antipolar o-Hf0.5Zr0.5O2 (011) film (Pbca, freestanding, 3 cation layers thick), indices in the a, b, c = 10.0, 5.2, 5.1 Å setting, Hf/Zr alternating plane by plane, adsorbate-free by r2SCAN+rVV10 (remark: not checked against measurements) -> E_rel of the parent crystal (reference: bulk monoclinic P21/c) 21.6 meV per cation
T-phase (P42/nmc) HfO2 (001) film with 8 layers of metal ions and vacuum on both sides, 2 adsorbed H2O per face per 25 Å² surface unit cell, indices based on a 3.6 × 3.6 × 5.2 Å unit cell by r2SCAN+rVV10 (remark: not checked against measurements) -> E_rel of the parent crystal (reference: bulk monoclinic P21/c) 127.8 meV per cation
a free-standing (110) film of 4 cation layers cut from non-polar orthorhombic (Pbcn) ZrO2, indexed on a 5.0 × 5.6 × 5.2 Å cell, bare by r2SCAN+rVV10 (remark: not checked against measurements) -> E_rel of the parent crystal (reference: bulk monoclinic P21/c) 142.5 meV per cation